{"formula": "LaNiO2(O2)", "sg": "P-1", "xc": "r2SCAN+U and HSE06", "highest LO frequency of the IR-active modes [cm^-1]": 737}
{"formula": "Ba4NaSb3O12", "sg": "Im-3m", "xc": "r2SCAN meta-GGA", "remark": "without LO-TO splitting", "top zone-centre optical mode [cm^-1]": 752}
{"formula": "lithium rubidium molybdate", "sg": "Cc", "xc": "r2SCAN meta-GGA", "remark": "signs depend on the cell's orientation", "piezoelectric constant e11 [C/m2]": -0.32, "piezoelectric constant e12 [C/m2]": 0.14, "piezoelectric constant e13 [C/m2]": 0.05, "piezoelectric constant e15 [C/m2]": -0.06, "piezoelectric constant e24 [C/m2]": -0.20, "piezoelectric constant e26 [C/m2]": 0.10}
{"formula": "Cs3TaS4 (cesium tantalum sulfide)", "sg": "Pnma", "xc": "r2SCAN+rVV10", "high-frequency edge of the phonon DOS [cm^-1]": 444, "highest LO phonon frequency at Γ [cm^-1]": 444, "average phonon frequency [cm^-1]": 148, "Debye temperature θD from the average phonon frequency [K]": 283, "max. phononic bandgap width [cm^-1]": 225, "vibrational energy at 0 K [meV/atom]": 27.5}